DFT results

## non-crystalline ZnSnO3, reaction Zn-O + NH3 → Zn-NH2 + H-O of one molecule with one Zn-O bond, for one 2.01 Å bond chosen for a low-energy transition state, attacked Zn bonded to 4 O, leaving O bonded to 2 Sn and 1 Zn at 98° and 132° to that bond
transition-state theory on r2SCAN+rVV10 results
remark: not checked against measurements; a learned potential made the glass; other bonds change too; the search is unsure in glasses with a metal; rough, as the saddle's unstable mode wasn't resolved; a higher saddle may lie on the way; no tunnelling or back reaction
log10 rate coefficient (s⁻¹, molecule already at the bond, 400 °C): 8.7
log10 rate coefficient (s⁻¹, molecule already at the bond, 900 °C): 10.3

## non-crystalline GeSe2, reaction Se-Se + HCl → Se-Cl + H-Se of one molecule with one Se-Se bond, one bond chosen as typical (2.35 Å), attacked Se coordinated by 1 Se and 1 Ge, leaving Se by 1 Se and 1 Ge, angle to the bond 96°
transition-state theory on r2SCAN+rVV10 results
remark: not checked against measurements; a learned potential made the glass; other bonds change too; may be several orders of magnitude too high; the highest of 2 saddles; the attacked bond doesn't fully break; no tunnelling or back reaction
log10 rate coefficient (s⁻¹, molecule already at the bond, 25 °C): -12.8
log10 of the rate in s⁻¹, normalized per bond, at the equilibrium gas loading for 1 bar and 25 °C: -16.1